First-principles data

r2SCAN+rVV10 predicts that Sn3Ge5Se8 (space group No. 8) has a volume of 25.0 Å³/atom.
MACE-MPA-0+D3(BJ) (machine-learned potential) gives Sn2PtS2Se4 (space group Cm) an energy of formation of -0.43 eV/atom.
r2SCAN+D3(BJ)-ATM gives a (010) slab of MoIr5 (space group No. 12) (3.8 Å thick film) a surface energy of 3.47 J/m2.
WC predicts that a (100) slab of MgScHf (space group No. 129) (6.3 Å thick film) (remark: doubtful) has a density of states within about 0.2 eV of the Fermi level of 1.385 states/eV per atom.
DFT (PBEsol) predicts that Ca4RhAg3 (space group No. 166) has a density of states within about 0.4 eV of the Fermi level of 0.498 states/eV per atom.
PBEsol+DMFT gives an Al-for-Co substitution in B2 CoFe (space group No. 221) (1 out of 16) a largest lasting moment of a d shell in the paramagnet of 2.299 μB and a largest instantaneous moment of a d shell of 2.608 μB.
rVV10 predicts that a sheet of MnSeF (space group No. 156) (2L) has a cleavage energy of 0.35 J/m2.
r2SCAN meta-GGA gives a (110) slab of TiNb (space group No. 129) (9.2 Å thick film) a mean distance to the nearest neighbour of 2.712 Å, a distance between the film's outermost nuclei of 6.860 Å and a shortest distance between two atoms of 2.700 Å.
r2SCAN meta-GGA predicts that In substituting for Au in La2AuGe (space group P4/mmm) (1 in 8) has a density of states within about 0.4 eV of the Fermi level of 0.804 states/eV per atom.
DFT (PBEsol) gives Nb substituting for Ti in TiCo2NiSi5 (space group P3m1) (1 in 4) a density of states within about 0.4 eV of the Fermi level of 0.400 states/eV per atom.
HSE06 hybrid DFT gives TiWP2 (space group No. 164) a density of states within about 0.4 eV of the Fermi level of 0.328 states/eV per atom.
TM gives a (110) slab of MgZrPdAg (space group No. 216) (4.6 Å thick film) a density of states within about 0.2 eV of the Fermi level of 0.994 states/eV per atom.
PET-OMat-S (machine-learned potential) predicts that a (110) slab of NiFe2Se4 (space group No. 12) (9.9 Å thick film) has a surface energy of 0.30 J/m2.
r2SCAN meta-GGA gives a neutral As vacancy in Ga3AlP3As (space group Pmm2) (32-atom cell) a net spin moment of the cell of 0.979 μB and a largest spin moment on one atom of 0.098 μB.
r2SCAN meta-GGA predicts that a Br-for-S substitution in RbAuZnS2 (space group No. 12) (1 out of 12) has a lattice constant a of 6.049 Å, a lattice constant b of 13.21 Å, a lattice constant c of 6.536 Å and a change in volume per atom of 3.369 %.
r2SCAN-L predicts that a neutral Ag-on-Pt antisite defect in PtPd2Ag3 (space group No. 164) (36-atom supercell, referenced to the pure elements) (remark: doubtful: it includes the strain energy of another functional's geometry) has a defect formation energy of -0.15 eV.
HSE06 hybrid DFT gives the (110) surface of Ru2CoNi2Al5 (space group P4mm) (4.2 Å film) a theoretical band gap of 0.00 eV.
HSE06 hybrid DFT predicts that the (110) surface of TiV2Ir (space group F-43m) (4.3 Å film) has a density of states within about 0.2 eV of the Fermi level of 0.664 states/eV per atom.
r2SCAN meta-GGA gives a (11-20) slab of SrFeO6I (space group No. 149) (5.2 Å thick film) (remark: not the ground state) an electron affinity of 5.55 eV.
HSE06 hybrid DFT gives an I-for-Br substitution in Rb2SeBr4 (space group No. 139) (1 out of 16) a substitution energy of 0.37 eV.
HSE06+D3 gives a sheet of platinum disulphide (space group No. 166) (3L) a theoretical smallest direct gap of 2.155 eV and a hole mass (harmonic mean over directions) of 0.873 m_e.
r2SCAN meta-GGA gives a (11-20) slab of FrRuF6 (space group No. 166) (4.1 Å thick film) an electron affinity of 5.88 eV.
HSE06 hybrid DFT gives Sr3Ag3Zn7Ga (space group P1) (far pair) (remark: doubtful: it includes the strain energy of another functional's geometry) an interaction energy of the pair (negative for attraction) of 0.033 eV.
DFT (PBEsol) predicts that Zr2O (space group No. 136) has a density of states within about 0.4 eV of the Fermi level of 0.556 states/eV per atom, an elastic constant C11 of -335.4 GPa, an elastic constant C12 of 754.3 GPa, an elastic constant C13 of 108.1 GPa, an elastic constant C33 of 298.6 GPa and an elastic constant C44 of 123.2 GPa.